Computed values

Fe2Si (P-62m)
functional: r²SCAN
average Bader charge of Fe: 0.10 e
average Bader charge of Si: -0.20 e

Ag4ZrSe4 (I-42m)
functional: r2SCAN+rVV10
average QTAIM atomic volume of Ag: 23.4 Å³
average QTAIM atomic volume of Zr: 14.8 Å³
average QTAIM atomic volume of Se: 30.4 Å³

Mn1 O4 Ta1 (No. 2)
functional: r2SCAN+U shifted to the HSE06 gap
static refractive index n(0): 2.23
high-frequency dielectric constant: 4.97
RI at 589 nm: 2.31
birefringence Δn at long wavelengths: 0.280
optical anisotropy Δn (589 nm): 0.323
Abbe number: 17

Nb2 Pd3 Pt4 (No. 12)
functional: r²SCAN
imaginary part of the interband dielectric function at 3 eV: 38
imaginary part of the interband dielectric function at 5 eV: 7.7